Calculated properties

wurtzite ZnO in #186, Mo_Zn, charge +3, spin 1/2, about Cs symmetry, nucleus: O with 1 Mo at 1.79 Å and 2 Zn at 2.13 to 2.14 Å, 1.79 Å from the atom with the most spin by r2SCAN on HSE06 geometries => e²qQ/h for ¹⁷O -0.62 MHz, N↑ − N↓ in the atom's Voronoi cell -0.012 electrons
HfSiO4 in #141, (B_Si + Al_Si) complex, charge -1, spin 1/2, about Cs symmetry, nucleus: O with 1 B at 1.45 Å and 2 Hf at 2.13 to 2.25 Å, 2.5 Å from the atom with the most spin, mean of 2 alike by r2SCAN on HSE06 geometries => e²qQ/h for ¹⁷O -3.52 MHz, N↑ − N↓ in the atom's Voronoi cell 0.071 electrons
α-Al2O3 in R-3c, Ga on Al's site next to a vacancy of Al, charge -1, spin 1, about C1 symmetry, nucleus: O with 4 Al at 1.86 to 2.01 Å, 2.5 Å from the atom with the most spin by HSE06 (remark: the sign means little, as η is near 1) => e²qQ/h for ¹⁷O -0.97 MHz, EFG asymmetry (Vxx − Vyy)/Vzz 0.97
hexagonal La2O3 in #164, (N_O + F_O) complex, charge -1, spin 1/2, on the O site with 6 La at a mean 2.73 Å and the O site with 4 La at a mean 2.39 Å, about Cs symmetry, nucleus: O with 4 La at 2.32 to 2.46 Å, 2.46 Å from the atom with the most spin, mean of 2 alike by HSE06 (remark: this charge is never the stable one; the defect's images may have set the spin's place; the sign means little, as η is near 1) => e²qQ/h for ¹⁷O 1.04 MHz, EFG asymmetry (Vxx − Vyy)/Vzz 0.96
o-HfO2 in #29, (v_O + Y_Hf) complex, charge 0, spin 1/2, on the O site with 3 Hf at a mean 2.10 Å, about C1 symmetry, nucleus: O with 3 Hf at 2.02 to 2.21 Å, 4.02 Å from the atom with the most spin by r2SCAN on HSE06 geometries (remark: the electron may be partly the host's own) => e²qQ/h for ¹⁷O 1.65 MHz, N↑ − N↓ in the atom's Voronoi cell 0.038 electrons
periclase (MgO), (v_Mg + Sc_Mg) complex, charge +1, spin 1, about C2v symmetry, nucleus: O with 6 Mg at 2.06 to 2.13 Å, 2.94 Å from the atom with the most spin, mean of 2 alike by r2SCAN on HSE06 geometries (remark: HSE06, which gave the structure, may spread the hole too far) => e²qQ/h for ¹⁷O -0.60 MHz, N↑ − N↓ in the atom's Voronoi cell 0.032 electrons
m-ZrO2, (v_O + Sr_Zr) complex, charge +1, spin 1/2, on the O site with 3 Zr at a mean 2.09 Å, about C1 symmetry, nucleus: O with 3 Zr at 2.04 to 2.11 Å, 2.7 Å from the atom with the most spin by r2SCAN on HSE06 geometries (remark: this charge is never the stable one) => e²qQ/h for ¹⁷O -0.67 MHz, N↑ − N↓ in the atom's Voronoi cell 0.025 electrons
rutile TiO2 in P42/mnm, Co on Ti's site, charge +1, spin 1, about C1 symmetry, nucleus: O with 3 Ti at 1.94 to 1.98 Å, 2.83 Å from the atom with the most spin by r2SCAN on HSE06 geometries (remark: this charge is never the stable one) => e²qQ/h for ¹⁷O 1.42 MHz, N↑ − N↓ in the atom's Voronoi cell 0.017 electrons
cubic Y2O3 in #206, (F_O + F_O) complex, charge -1, spin 1/2, about C1 symmetry, nucleus: O with 4 Y at 2.22 to 2.28 Å, 3.97 Å from the atom with the most spin by PBEsol on HSE06 geometries (remark: the sign means little, as η is near 1) => e²qQ/h for ¹⁷O -0.80 MHz
β-Ga2O3 in #12, vanadium-for-Ga substitution, charge 0, spin 1, on the Ga site with 6 O at a mean 2.00 Å, about Cs symmetry, nucleus: O with 2 Ga at 1.84 Å and 1 V at 1.95 Å, 1.95 Å from the atom with the most spin by r2SCAN on HSE06 geometries => e²qQ/h for ¹⁷O 4.67 MHz, N↑ − N↓ in the atom's Voronoi cell 0.005 electrons
ZrSiO4 in I41/amd, Al on Si's site next to interstitial H, charge +1, spin 1/2, about C1 symmetry, nucleus: O with 1 Si at 1.63 Å and 2 Zr at 2.12 to 2.33 Å, 2.85 Å from the atom with the most spin by r2SCAN on HSE06 geometries (remark: the sign means little, as η is near 1) => e²qQ/h for ¹⁷O 2.55 MHz
argutite (GeO2), Pt_Ge, charge +1, spin 1/2, about D2h symmetry, nucleus: O with 1 Pt at 1.91 Å and 2 Ge at 1.92 Å, 1.91 Å from the atom with the most spin, mean of 2 alike by DD-PBE0 on HSE06 geometries (remark: the sign means little, as η is near 1) => e²qQ/h for ¹⁷O 5.89 MHz